{"formula": "methylated a-SiO₂ representing SiOCH, with surface densities of 2.8 nm⁻² for Si-CH₃ and 1.4 nm⁻² for OH", "case": "reaction O-H* + SiH2I2 → O-SiH2I* + HI at a full inhibitor layer of (dimethylamino)trimethylsilane (bound by SiMe3(NMe2) + H* → SiC3H9* + C2H7N; 0.7 per nm²), surface cell area 1.45 nm²", "xc": "optB88-vdW//r2SCAN+rVV10", "remark": "not checked against measurements; one patch of a glass that a learned potential made; the slab may have a lower form", "E_TS relative to the separated reactants [eV]": 0.65, "activation barrier from the adsorbed state [eV]": 1.38, "transition-state destabilization by the inhibitor (positive if raised), inhibited minus uninhibited surface at their respective best sites [eV]": 0.50, "reaction energy with the products still adsorbed, referenced to the separated reactants [eV]": -0.37, "overall energy change of reaction from isolated reactants to isolated products [eV]": -0.04}